Simulation summary

With LAK on r2SCAN geometries, we obtain for 3C-SiC (F-43m) with Be on 3.12% of the C sites (1.5×10²¹ cm⁻³) (periodic array of neutral dopants, at the undoped r2SCAN lattice, site symmetry -42m, no spin-orbit coupling) (remark: not checked against measurements; another form is close in energy, and other methods may prefer it) a calculated E_LUMO − E_HOMO of the doped cell over the sampled k-points of 0.289 eV.
With LAK on r2SCAN geometries, we obtain for β-Ga2O3 (C2/m) with S on 1.11% of the O sites (6.3×10²⁰ cm⁻³) (periodic array of neutral dopants, site beside 3 Ga (1 of them tetrahedral), at the undoped r2SCAN lattice, no spin-orbit coupling) (remark: not checked against measurements; other states lie between the host-like edges) a calculated E_LUMO − E_HOMO of the doped cell over the sampled k-points of 2.920 eV.